Calculated properties

orthorhombic IrScY (space group Pnma), (001) facet, 12.8 Å thin film by r2SCAN+SOC => E_vac − EF 3.02 eV
KHBr2 (space group I4/mcm), (100) surface, 14.5 Å film by HISS+SOC => calculated smallest valence-to-conduction band gap at the same k-point 5.926 eV